Computed values

Calculations on the aqueous cleavage of the Ge-Si bond of GeH-Si at a corner of a ten-atom cage cut from silicon and capped with H, as on a (111) face, with Si elsewhere (a cluster model of SiGe) by OH⁻ (3 extra explicit H2O, [etchant] = 1 M, direct route, no adduct) with ωB97M-V/SMD//B3LYP-D4 (remark: this method missed its lab check) yield an electronic energy of the reactant complex relative to the separated reactants of -27.1 kJ/mol, an electronic energy of the intermediate relative to the separated reactants (with the bond broken and a new group on the center) of 45.6 kJ/mol, an electronic energy of the second transition state relative to the separated reactants (H transfer) of 80.8 kJ/mol and an electronic energy of the product complex relative to the separated reactants of -6.8 kJ/mol.
Calculations on the aqueous cleavage of the Si-H bond of Si(BH3⁻)(SiH3)(OH)-H (a cluster model of silicon with boron) by HF (3 further explicit waters, etchant at 1 mol/L, associative path) with ωB97M-V/SMD//B3LYP-D4 (remark: this method missed its lab check) yield an electronic energy of the reactant complex relative to the separated reactants of -31.9 kJ/mol, an electronic energy of the first transition state relative to the separated reactants (Si-F forms and H transfer) of 32.3 kJ/mol, an electronic energy of the intermediate relative to the separated reactants (adduct) of 29.4 kJ/mol, an electronic energy of the second transition state relative to the separated reactants (Si-H breaks and 3 H transfers) of 63.8 kJ/mol and an electronic energy of the product complex relative to the separated reactants of -113.3 kJ/mol.